{"formula": "one Se atom on free-standing monolayer 1H-WS2 with two S vacancies, one in each face and as close as they can be", "xc": "rev-vdW-DF2 on r2SCAN+rVV10 geometries", "remark": "r2SCAN+rVV10 missed the one such barrier measured; bonds of the sheet break open; partly strain, at r2SCAN+rVV10's lattice constant", "energy relative to the free atom (at the transition state for passing through) [eV]": -0.57, "energy relative to an adatom on the pristine sheet (at the transition state for passing through) [eV]": 0.93}
{"formula": "one Hf atom on free-standing monolayer 1H-WSe2 with O in place of one Se of the upper face", "xc": "RPBE on r2SCAN+rVV10 geometries", "remark": "the same calculation in r2SCAN+rVV10 missed its lab check; the top is a crossing of two electronic states; the highest hop lies on one face, not in the crossing", "energy relative to the free atom (at the transition state for passing through) [eV]": -0.75, "energy relative to an adatom on the pristine sheet (at the transition state for passing through) [eV]": 0.23}
{"formula": "one strontium atom on an unsupported 1H-NbS2 monolayer with a pair of sulfur vacancies stacked directly above one another in the two faces", "xc": "r2SCAN+rVV10 on rev-vdW-DF2 geometries", "remark": "this method missed its lab check; noisy, as this method makes the sheet falsely magnetic", "energy relative to the free atom (at the transition state for passing through) [eV]": -1.49, "energy relative to an adatom on the pristine sheet (at the transition state for passing through) [eV]": 3.83}
{"formula": "one N atom on free-standing monolayer h-BN with a divacancy", "xc": "rev-vdW-DF2 on r2SCAN+rVV10 geometries", "remark": "r2SCAN+rVV10 missed the one such barrier measured; bonds of the sheet break open; the top is no saddle, but the path's highest minimum; changing places with one of the sheet's atoms may be far easier; partly strain, at r2SCAN+rVV10's lattice constant", "energy relative to the free atom (at the transition state for passing through) [eV]": -6.29, "energy relative to ½ N2 (at the transition state for passing through) [eV]": -1.17, "energy relative to an adatom on the pristine sheet (at the transition state for passing through) [eV]": -5.77}
{"formula": "one F atom on free-standing monolayer 1H-MoS2 with two S vacancies, one in each face and as close as they can be", "xc": "r2SCAN+rVV10", "remark": "r2SCAN+rVV10 missed the one such barrier measured; bonds of the sheet break open", "energy relative to the free atom (at the transition state for passing through) [eV]": -2.56, "energy relative to ½ F2 (at the transition state for passing through) [eV]": -1.72, "energy relative to an adatom on the pristine sheet (at the transition state for passing through) [eV]": -1.18}
{"formula": "single Re atom on free-standing ML 1H-WSe2 with a pair of nearest-neighbour vacant Se columns", "xc": "r2SCAN+rVV10", "remark": "this method missed its lab check", "energy relative to the free atom (at the transition state for passing through) [eV]": -5.10, "energy relative to bulk Re (at the transition state for passing through) [eV]": 2.86, "energy relative to an adatom on the pristine sheet (at the transition state for passing through) [eV]": -4.28}
{"formula": "one O atom on free-standing monolayer h-BN, four-atom hole around one N (that N and its three neighbours removed)", "xc": "HSE06-D3(BJ) on r2SCAN+rVV10 geometries", "remark": "r2SCAN+rVV10 missed the one such barrier measured; bonds of the sheet break open; partly strain, at r2SCAN+rVV10's lattice constant", "energy relative to the free atom (at the transition state for passing through) [eV]": -5.11, "energy relative to ½ O2 (at the transition state for passing through) [eV]": -2.43, "energy relative to an adatom on the pristine sheet (at the transition state for passing through) [eV]": -3.72}
{"formula": "one zirconium atom on an unsupported 1T-phase TiS2 monolayer with one sulfur vacancy on the upper side", "xc": "r2SCAN+rVV10", "remark": "this method missed its lab check; the atom pulls one of the sheet's from its place", "energy relative to the free atom (at the transition state for passing through) [eV]": -4.87, "energy relative to bulk Zr (at the transition state for passing through) [eV]": 1.09, "energy relative to an adatom on the pristine sheet (at the transition state for passing through) [eV]": 1.51}
{"formula": "one Cd atom on free-standing monolayer 1T-SnS2 with one S vacancy in the upper face", "xc": "HSE06+rVV10 on r2SCAN+rVV10 geometries", "remark": "the same calculation in r2SCAN+rVV10 missed its lab check; may not be converged", "energy relative to the free atom (at the transition state for passing through) [eV]": 0.69, "energy relative to an adatom on the pristine sheet (at the transition state for passing through) [eV]": 0.94}
{"formula": "one F atom on suspended graphene containing a double vacancy with its 4 rim C atoms replaced by O", "xc": "RPBE-D3(0) on r2SCAN+rVV10 geometries", "remark": "r2SCAN+rVV10 missed the one such barrier measured; partly strain, at r2SCAN+rVV10's lattice constant", "energy relative to the free atom (at the transition state for passing through) [eV]": 1.37, "energy relative to ½ F2 (at the transition state for passing through) [eV]": 2.35, "energy relative to an adatom on the pristine sheet (at the transition state for passing through) [eV]": 2.91}
{"formula": "one Cl atom on suspended graphene containing a double vacancy with its 4 rim C atoms replaced by N", "xc": "HSE06-D3(BJ) on r2SCAN+rVV10 geometries", "remark": "r2SCAN+rVV10 missed the one such barrier measured; partly strain, at r2SCAN+rVV10's lattice constant", "energy relative to the free atom (at the transition state for passing through) [eV]": 2.70, "energy relative to ½ Cl2 (at the transition state for passing through) [eV]": 4.02, "energy relative to an adatom on the pristine sheet (at the transition state for passing through) [eV]": 3.38}
{"formula": "Y adatom on a free-standing 1H-MoTe2 monolayer containing a single top-layer Te vacancy", "xc": "r2SCAN+rVV10", "remark": "this method missed its lab check; the highest hop lies on one face, not in the crossing", "energy relative to the free atom (at the transition state for passing through) [eV]": -2.05, "energy relative to bulk Y (at the transition state for passing through) [eV]": 2.28, "energy relative to an adatom on the pristine sheet (at the transition state for passing through) [eV]": -0.03}
{"formula": "one O atom on free-standing monolayer 1H-WSe2 with a double Se vacancy spanning both faces at minimum separation", "xc": "r2SCAN+rVV10", "remark": "r2SCAN+rVV10 missed the one such barrier measured; bonds of the sheet break open", "energy relative to the free atom (at the transition state for passing through) [eV]": -5.49, "energy relative to ½ O2 (at the transition state for passing through) [eV]": -2.69, "energy relative to an adatom on the pristine sheet (at the transition state for passing through) [eV]": -3.11}
{"formula": "one C atom on suspended graphene containing a double vacancy with its 4 rim C atoms replaced by N", "xc": "r2SCAN+rVV10", "remark": "r2SCAN+rVV10 missed the one such barrier measured; changing places with one of the sheet's atoms may be far easier", "energy relative to the free atom (at the transition state for passing through) [eV]": -5.26, "energy relative to an adatom on the pristine sheet (at the transition state for passing through) [eV]": -4.26}
{"formula": "one S atom on free-standing monolayer 1H-WSe2 with a double Se vacancy spanning both faces at minimum separation", "xc": "rev-vdW-DF2 on r2SCAN+rVV10 geometries", "remark": "r2SCAN+rVV10 missed the one such barrier measured; bonds of the sheet break open; partly strain, at r2SCAN+rVV10's lattice constant", "energy relative to the free atom (at the transition state for passing through) [eV]": -3.67, "energy relative to an adatom on the pristine sheet (at the transition state for passing through) [eV]": -1.89}
{"formula": "single Se atom on free-standing h-BN (monolayer), four-atom vacancy of one N and its three neighbours, 6 rim atoms → O", "xc": "rev-vdW-DF2 on r2SCAN+rVV10 geometries", "remark": "r2SCAN+rVV10 missed the one such barrier measured; partly strain, at r2SCAN+rVV10's lattice constant", "energy relative to the free atom (at the transition state for passing through) [eV]": 1.03, "energy relative to an adatom on the pristine sheet (at the transition state for passing through) [eV]": 1.70}